YNiO3 (space group P21/c); r²SCAN+U; shear modulus 88 GPa; Young's modulus 229 GPa
(0001)-oriented trigonal Ti9Au2C6Cl4 surface (space group No. 162); DFT-r2SCAN (remark: on (0001), O next to Au, H to Au and Ti); energy of H2O's fragments side by side in r2SCAN 0.56 eV
(0001)-oriented trigonal Zr2TiC2 surface (space group No. 164); r²SCAN+rVV10; work function 4.7 eV
triclinic RbGaSi2S6 (space group No. 1); DFT-r2SCAN; calculated band gap 3.7 eV
RbPd2 (space group Fd-3m); DFT-r2SCAN; density 7.79 g/cm³; cohesive energy 2.92 eV/atom; states at Fermi level 0.661 per eV per atom
tetragonal Si15C13O4 (space group No. 119); G0W0 from r²SCAN; calculated band gap by G0W0 3.01 eV
Na2MoO4 (space group Fd-3m), ion: H, by: interstitial, directions: 3; a search for hops corrected in HSE06 (with a learned potential, which alone relaxed some or all structures); migration barrier for interstitial H in all three directions, by HSE06 0.20 eV
LaAl2N3 (space group Cmc21), (110) surface; DFT-r2SCAN; ionization potential 3.4 eV
Dy2Ru2GaSi3 (space group P21/m); DFT-PBEsol; shear modulus 76 GPa; Young's modulus 190 GPa
monoclinic La4Ni3O12 (space group No. 12); DFT-r2SCAN; energy above competing phases 6 meV/atom
(11-20)-oriented hexagonal Zr3N surface (space group No. 182); DFT (LDA); surface energy 2.3 J/m²
tetragonal BaIrSi3 (space group No. 107), compare: mixture; LDA against the same mixture relaxed again; energy in LDA above the mixture of its competing phases -31 meV per atom
Sc5As2 (space group Cmcm); DFT-PBEsol; bulk modulus 83 GPa
orthorhombic ScHfTaO6 (space group No. 60); HSE06, of the electrons alone, at long wavelengths; refractive index 2.065; birefringence 0.069
zirconium thallium carbide MAX phase; DFT-r2SCAN; volume 19 Å³ per atom
tetragonal ZrRh2Bi (space group No. 139); DFT-PBEsol; net magnetic moment 0.0 μB per atom